| compound | symmetry | system | method | remark | result |
|---|---|---|---|---|---|
| HfSn₂S₅Se | - | phosphorus substitutional on sulfur (site 3 of 5) in a sheet, 20% P doping | DFT (r2SCAN) | - | calculated occupied-unoccupied gap 0.000 eV |
| Fe2PtNi | Pmmm | - | DFT (PBEsol) | - | net magnetization 1.62 μB/atom |
| Sc₄Au₄SnGe₃ | P4̄3m | - | DFT (r2SCAN) | - | cell volume per atom 20.8 Å³/atom |
| MgZnO₂ | P3m1 | - | DFT (r2SCAN) | doubtful: it includes the strain energy of another functional's geometry | E_form -2.30 eV/atom |
| TaNbMo₂Ir₄Si₄ | Pm | - | DFT (PBE) | doubtful: it includes the strain energy of another functional's geometry | ΔE_mix vs. Pmc21 TaMoIr₂Si₂ and Pmc21 NbMoIr₂Si₂ -0.397 meV per atom |
| Al₂NP | R3̄m | - | PET-OMAD-S (machine-learned potential) | - | minimum optical phonon frequency ω_min at the Γ point (imaginary modes negative) 230.5 cm⁻¹ |
| Ta₂AsP (010) surface | Imm2 | 5.1 Å slab | DFT (PBE) | - | density of electronic states g(E) within roughly 0.2 eV on either side of the Fermi level 0.823 states/eV per atom |
| ZrSnTe | P4/nmm | neutral zirconium self-interstitial, 24 atoms per supercell | LAK | - | density of electronic states g(E) within roughly 0.4 eV on either side of the Fermi level 0.448 states/eV per atom |